ordered In0.25Al0.75N in I-42m, hydrogen interstitial (H_i) by DFT (r2SCAN) => excess volume of the cell with one added H atom over the pristine cell 6.8 Å³, change in total cell magnetisation on addition of one hydrogen atom 0.00 μ_B
MgHfZr2N4 in P4/mmm, hydrogen interstitial (H_i) by DFT (r2SCAN) => excess volume of the cell with one added H atom over the pristine cell 3.2 Å³
Ba2TaMoO6 in Fm-3m, hydrogen interstitial (H_i) by DFT (r2SCAN) => excess volume of the cell with one added H atom over the pristine cell 5.8 Å³, change in total cell magnetisation on addition of one hydrogen atom 0.17 μ_B
zincblende boron monophosphide, hydrogen interstitial (H_i) by r2SCAN+rVV10 => excess volume of the cell with one added H atom over the pristine cell 7.1 Å³, change in total cell magnetisation on addition of one hydrogen atom 0.97 μ_B